DFT results

formula  space group  method  result  experimental value
Th₂Al  I4/mcm  r2SCAN meta-GGA  volume 28.2 Å³ per atom  -
BaCdTe2  Pnma  r²SCAN+rVV10  formation energy -1.28 eV per atom  -
PbPtF6  R-3m  r²SCAN+rVV10  magnetic moment 0.00 μB per atom  -
Bi₂Te  P4/nmm  r²SCAN+D4  volume 35.5 Å³ per atom  -
Ga5Si11As4  P-4m2  r2SCAN meta-GGA  density 3.73 g/cm³; energy above competing phases 33 meV/atom; cohesive energy 4.00 eV/atom; states at Fermi level 0.09 per eV per atom  -
NaTiO(PO₄)  Cc  DFT (PBEsol)  volume 11.3 Å³ per atom  -
platinum diselenide  P-3m1  r2SCAN meta-GGA  density 8.40 g/cm³; energy above competing phases -114 meV/atom; cohesive energy 4.04 eV/atom  density 9.53 g/cm³
RbScCl₂F₂  P4/mmm  r²SCAN, of the electrons alone, at long wavelengths  refractive index 1.594; birefringence 0.125  -
NaTlSe  P4/nmm  r2SCAN meta-GGA  electron effective mass 0.28 electron masses  -
SrTlPb  P63/mmc  r²SCAN, from the optical spectrum  plasma energy of the free electrons 4.76 eV  -
ZrHCl2  Cmcm  r²SCAN+rVV10  formation energy -1.35 eV per atom  -
bismuth sodium titanate  P2₁/m  a learned potential, harmonic, on a structure that the potential relaxed and DFT didn't  lowest optical phonon at Γ (negative if imaginary) by a learned potential -165 cm⁻¹; highest phonon at Γ without the LO shift by a learned potential 819 cm⁻¹; lowest phonon among the waves that double the cell (negative if imaginary) by a learned potential -108 cm⁻¹; most imaginary phonon (negative, or 0 if there is none) by a learned potential -165 cm⁻¹; top of the phonon spectrum by a learned potential 819 cm⁻¹  -